{"formula": "amorphous-phase InGaZnO4", "case": "Ga atom (bonded to 4 O at 1.84 to 1.88 Å), defect-free, quenched sample 3", "xc": "r2SCAN meta-GGA", "remark": "such values missed their lab check; a learned potential made the glass", "⁷¹Ga quadrupolar coupling constant C_Q [MHz]": -14.8, "quadrupole asymmetry parameter η": 0.52}